Calculated properties

A (010)-oriented surface of W2GeSi3 [Amm2] (4.6 Å film) was studied in DFT (PBE) (remark: doubtful), where its density of electronic states g(E) within roughly 0.2 eV on either side of the Fermi level equals 0.782 states/eV per atom.